Calculated properties

## Zr4N5 [R-3m]
DFT (r2SCAN) results
magnetic moment: 0.0 μB/atom

## Zr4Ga3Si4 [Cmcm]
DFT (r2SCAN) results
magnetic moment: 0.0 μB/atom

## Ba2PdGeSi2 [P21]
r2SCAN+rVV10 results
magnetic moment: 0.0 μB/atom

## HfNiSi [Pnma]
DFT (r2SCAN) results
magnetic moment: 0.0 μB/atom

## sodium metavanadate (NaVO3) [P4mm]
r2SCAN+rVV10 results
magnetic moment: 0.0 μB/atom

## SrW2O6 [C2/m]
r2SCAN+U results
remark: the magnetic order is undecided
magnetic moment: 0.2 μB/atom

## La6Th2Ru13Os3 [R-3m]
DFT (r2SCAN) results
magnetic moment: 0.0 μB/atom

## Pt2CuZn [P4/mmm]
DFT (r2SCAN) results
magnetic moment: 0.0 μB/atom

## Ni3Be2 [P4/mmm]
DFT-PBEsol results
magnetic moment: 0.0 μB/atom

## Ni3Ga3Bi [P-3m1]
DFT (r2SCAN) results
magnetic moment: 0.0 μB/atom

## LiMgAl2 [I4/mmm]
DFT (r2SCAN) results
magnetic moment: 0.0 μB/atom

## TaNbN2 [Pmm2]
DFT (r2SCAN) results
magnetic moment: 0.0 μB/atom

## Mo7Se8 [P-1]
DFT (r2SCAN) results
remark: the magnetic order is undecided
magnetic moment: 0.1 μB/atom

## AgAu2TaTe4 [Pma2]
r2SCAN+rVV10 results
magnetic moment: 0.0 μB/atom

## RbHf4Ta2N9 [Cmcm]
DFT (r2SCAN) results
magnetic moment: 0.0 μB/atom

## TlPF6 [R-3]
r2SCAN+rVV10 results
magnetic moment: 0.0 μB/atom